Calculated properties

Task: estimate the PBEsol+DMFT result for TiGaB (space group P-6m2, No. 187) ((0001) plane strained biaxially by -1%).
Answer: largest screened d-shell local moment in the paramagnetic phase 0.000 Bohr magnetons, max. d-shell μ_inst 1.607 Bohr magnetons and quasiparticle mass renormalization 1.130